Computed values

monolayer GaSe-type AlSe on a polar monolayer of CuInP2Se6, √3×√3 on 1×1 cells, rotated by 30°, the polar layer strained to fit, the polar layer's dipole away from GaSe-type AlSe, which lies on its side without the Cu by HSE06 on r2SCAN+rVV10 geometries (remark: not checked against measurements) => valence band offset (GaSe-type AlSe's edge minus the polar layer's) 0.209 eV, valence band edge of GaSe-type AlSe relative to the vacuum below the polar layer -5.927 eV, conduction band offset (GaSe-type AlSe's edge minus the polar layer's) 0.883 eV, conduction band edge of GaSe-type AlSe relative to the vacuum below the polar layer -3.266 eV
H-MoTe2 monolayer on polar monolayer Ga2Te3 with the α-In2Se3 structure, 2×2 on √3×√3 cells, rotated by 30°, the polar layer strained to fit, the polar layer's dipole away from H-MoTe2, which lies on its sixfold side by HSE06 on r2SCAN+rVV10 geometries (remark: not checked against measurements) => valence band offset (H-MoTe2's edge minus the polar layer's) 0.259 eV, valence band edge of H-MoTe2 relative to the vacuum below the polar layer -4.380 eV, conduction band offset (H-MoTe2's edge minus the polar layer's) 1.085 eV, conduction band edge of H-MoTe2 relative to the vacuum below the polar layer -2.847 eV